crystal  symmetry  system  theory  remark  Q (V_Nb mechanism, equilibrium, Nb-rich, from the most stable site) [eV]  Q (V_Nb mechanism, equilibrium, N-rich, from the most stable site) [eV]
Nb2N  P-31m  dissolved W, rich limits set by the pure elements or spontaneous vacancies, ignoring other compounds  DFT (r2SCAN)  this method missed its lab check  6.34  4.76